Calculated properties

1. MoCo2 (space group P63/mmc, No. 194), (10-10)-oriented surface, 8.0 Å thick layer: HSE06 (remark: doubtful) work function Φ 4.3 eV
2. Mg3Sc4Cu (space group P4/mmm, No. 123), (110)-oriented surface, 9.2 Å thick layer: r2SCAN work function Φ 3.5 eV
3. Rh4PtGa5 (space group P4/mmm, No. 123), (110)-oriented surface, 6.2 Å thick layer: HSE06 work function Φ 4.8 eV
4. BaNi2Si (space group R-3m), (11-20) surface, 12.0 Å film: r2SCAN work function Φ 2.7 eV
5. CaMgIn (space group Pnma, No. 62), (001)-oriented surface, 4.4 Å thick layer: AM05 work function Φ 2.4 eV
6. Ta2CSeTe (space group P3m1, No. 156), atomically thin sheet, 1 ML: HSE06+D3(BJ) (remark: doubtful) work function Φ 5.0 eV
7. TaRh3 (space group P63/mmc), (0001) surface, 4.4 Å film: HISS work function Φ 4.8 eV
8. Ga3TeSeS, cadmium atom occupying a gallium lattice site (Cd_Ga) (next to 1 Ga and 3 Se) in a sheet, 1-in-18 replacement: HSE06 (remark: doubtful: the result may owe much to the strain of another method's geometry) work function Φ 5.2 eV
9. In3SbTe2 (space group Immm, No. 71), (100)-oriented surface, 6.5 Å thick layer: HSE06 work function Φ 4.4 eV
10. La5Cu4Zn (space group P4/mmm, No. 123), (101)-oriented surface, 14.1 Å thick layer: HSE06 work function Φ 3.2 eV
11. Zr2AlC (space group R-3m, No. 166), (11-20)-oriented surface, 4.9 Å thick layer: r2SCAN work function Φ 3.5 eV
12. RhPdAs, (10-10) film, about 11 Å thick (on the ordered crystal's own axes), with Pt for the outermost Pd: HSE06 work function Φ 5.1 eV
13. Ta2Ru (space group P4/mmm, No. 123), (110)-oriented surface, 9.0 Å thick layer: PBEsol work function Φ 4.6 eV
14. RhNiP (space group P-62m, No. 189), (10-10)-oriented surface, 5.1 Å thick layer: HSE06 work function Φ 4.9 eV
15. Mg2Si (space group P4/nmm, No. 129), (100)-oriented surface, 6.2 Å thick layer: mBEEF work function Φ 4.1 eV
16. BiTeS (space group C2/m, No. 12), (110)-oriented surface, 12.3 Å thick layer: optPBE-vdW work function Φ 4.6 eV